DFT results

With DFT-HSE06, we obtain for Ba$_6$O$_8$Th [Fm$\bar{3}$m] a net moment of 0.00 μB per atom.

With DFT-r2SCAN, we obtain for Ho$_3$PS$_2$ [Immm] (remark: 4f moments left out) a net moment of 0.00 μB per atom.

Calculations on MgBe2N2 [I4/mcm] with r2SCAN+rVV10 yield a net moment of 0.00 μB per atom.

With r2SCAN+U, we obtain for Br$_6$HfV [R3] (remark: the magnetic order is undecided) a net moment of 0.38 μB per atom.

Calculations on PbSnTeSe [R3m] with vdW-DF3-opt2 yield a net moment of 0.00 μB per atom.

Calculations on Cl$_3$CuLa$_3$ [Pm$\bar{3}$m] with r2SCAN+rVV10 yield a net moment of 0.00 μB per atom.

Calculations on Dy$_3$Ga$_2$Ni$_6$ [Im$\bar{3}$m] with r2SCAN+rVV10 (remark: 4f moments left out) yield a net moment of 0.00 μB per atom.

Calculations on AuCuSiTe$_4$Zn [I$\bar{4}$] with HSE06+D3 yield a net moment of 0.00 μB per atom.

With r2SCAN+rVV10, we obtain for cubic BaO$_3$Zr [Pm$\bar{3}$m] a net moment of 0.00 μB per atom.

Calculations on Fe$_2$Se$_2$Tl [Cmcm] with DFT-r2SCAN (remark: the magnetic order is undecided) yield a net moment of 0.00 μB per atom.

With DFT-r2SCAN, we obtain for AlInS$_2$Se [Cc] a net moment of 0.00 μB per atom.

Calculations on Cd2ZnTe2S [Cmc21] with r2SCAN+rVV10 yield a net moment of 0.00 μB per atom.

Calculations on InRb$_2$Te$_2$ [P2$_1$/c] with r2SCAN+rVV10 yield a net moment of 0.00 μB per atom.

Calculations on Ge$_3$SbV$_{12}$ [Pmmm] with DFT-r2SCAN (remark: the magnetic order is undecided) yield a net moment of 0.06 μB per atom.

With r2SCAN+rVV10, we obtain for Hg$_2$SeTe$_3$Zn$_2$ [C2] a net moment of 0.00 μB per atom.

Calculations on KNi2Ga9 [P-62m] with DFT-r2SCAN yield a net moment of 0.00 μB per atom.

With DFT-r2SCAN, we obtain for Cu6SnWSe8 [F-43m] a net moment of 0.00 μB per atom.

Calculations on Gd3InO6 [Ia-3] with r2SCAN+rVV10 yield a net moment of 0.00 μB per atom.

With r2SCAN+rVV10, we obtain for Cu$_2$MgSeSiTe$_3$ [Cm] a net moment of 0.00 μB per atom.

With DFT-HSE06, we obtain for HgZr2O5 [Cmcm] a net moment of 0.00 μB per atom.

Calculations on Cl$_5$CuK$_2$ [I4mm] with optB86b-vdW yield a net moment of 0.00 μB per atom.

With vdW-DF3-opt2, we obtain for Nb$_5$Se$_2$ [I4/mmm] a net moment of 0.00 μB per atom.

Calculations on V2O3(OH)2 [C2/m] with r2SCAN+rVV10 yield a net moment of 0.22 μB per atom.

With r2SCAN+rVV10, we obtain for ZnBiSb [P1] a net moment of 0.00 μB per atom.

With DFT-r2SCAN, we obtain for Ba$_3$O$_7$Sc$_2$ [I4/mmm] (remark: the magnetic order is undecided) a net moment of 0.17 μB per atom.

Calculations on KNbSe$_3$ [P2$_1$/c] with r2SCAN+rVV10 yield a net moment of 0.00 μB per atom.

Calculations on SeSi [Cmc2$_1$] with vdW-DF-cx yield a net moment of 0.00 μB per atom.

Calculations on Bi$_3$Cd$_4$Rb [P4/mmm] with DFT-r2SCAN yield a net moment of 0.00 μB per atom.

With r2SCAN+rVV10, we obtain for AsInSe [P$\bar{1}$] a net moment of 0.00 μB per atom.

Calculations on GdCo2B2 [I4/mmm] with DFT-r2SCAN (remark: the magnetic order is undecided) yield a net moment of 1.41 μB per atom. In the lab, GdCo2B2 (I4/mmm) shows a saturation moment per atom of 1.4 μB (single crystal).

With r2SCAN+rVV10, we obtain for CaHg2Cd [Fm-3m] a net moment of 0.00 μB per atom.

With HSE06+D3, we obtain for ILaTl [R$\bar{3}$m] a net moment of 0.00 μB per atom.